Simulation summary

Compound  Symmetry  Case  Theory  Remark  Result
NbW4Si10  I4/mmm  -  LAK  -  near-Fermi-level density of states (DOS, window half-width ≈ 0.4 eV) 0.164 states/eV per atom
BaFe2H6(10-11) slab  P6/mmm  12.3 Å thick film  r2SCAN+rVV10  -  calculated bandgap 0.00 eV
CaZnAl  -  (100) film, about 9 Å thick (on the ordered crystal's own axes), with Mg for the outermost Al  DFT (PBEsol)  doubtful  near-Fermi-level density of states (DOS, window half-width ≈ 0.2 eV) 0.698 states/eV per atom
TaAlB(001) slab  Cmcm  7.7 Å thick film  r2SCAN+SOC  -  near-Fermi-level density of states (DOS, window half-width ≈ 0.2 eV) 0.324 states/eV per atom
Au3AgSn2(010) slab  Cmcm  7.6 Å thick film  HSE06 hybrid DFT  -  near-Fermi-level density of states (DOS, window half-width ≈ 0.2 eV) 0.320 states/eV per atom
In2Al3P4Sb  Cm  neutral interstitial phosphorus, cell size N_atoms = 30  HSE06 hybrid DFT  doubtful  calculated largest gap near EF 0.749 eV
ordered Ba0.2Sr0.8O  C2/m  -  DFT (PBEsol)  doubtful  electron effective mass 0.51 m_e
Ba4AgGe(001) slab  C2/c  12.3 Å thick film  DFT (PBEsol)  -  near-Fermi-level density of states (DOS, window half-width ≈ 0.2 eV) 1.058 states/eV per atom
Sc2SbBi  Pbcm  -  PET-OMat-S (machine-learned potential)  -  bulk modulus B 62 GPa
InGaAlTe4  I-4  -  HSE06 hybrid DFT  -  calculated bandgap 0.00 eV
Sc2Ga3Al3N8  Pm  neutral Al-on-Ga antisite (site 1 of 3), 32-atom cell, from the pure elements  PET-OMat-S (machine-learned potential)  -  ΔEf -1.77 eV
ordered Mg0.75Hg0.25Te  P-43m  indium substitutional on mercury, substitution level 1/4  SOGGA11  doubtful  cell spin magnetic moment 0.481 μB; largest local magnetic moment (spin contribution) 0.117 μB
KLi2LaI6  R3  -  DFT (PBEsol)  -  ρ 4.256 g/cc; average nearest-neighbor distance 3.025 Å; unit-cell parameter a 7.836 Å; unit-cell parameter c 20.98 Å; Li–neighbour distance averaged over the 6 closest atoms 2.999 Å
RaI4  P-1  tellurium substitutional on iodine (site 2 of 4), substitution level 1/24  sX-LDA  -  cell spin magnetic moment 1 μB; largest local magnetic moment (spin contribution) 0.645 μB
PdAu6In2  C2/m  -  r2SCAN+SOC  doubtful: it includes the strain energy of another functional's geometry  E_f -0.20 eV/atom
neptunia (NpO2)  Fm-3m  (110) facet, 9.4 Å thick film  TASK  doubtful  work function Φ 2.29 eV